Simulation summary

- Mo3Se4S2 (P3m1): GW (G₀W₀@r2SCAN) calculated direct band gap 1.05 eV, quasi-particle pole strength at the valence band top 0.74, QP renormalization factor Z_CBM 0.73, calculated E_g^SOC 0.91 eV, calculated minimum direct band gap with spin-orbit coupling 0.98 eV
- La4Al3Si (Pmm2): r²SCAN D(E_F) 0.70 per eV per atom
- CsKTcO₄ (P2₁/m): HSE06 calculated band gap E_g 1.6 eV
- Ba₃LaScS₆ (R3̄c): r2SCAN+rVV10 B_0 54 GPa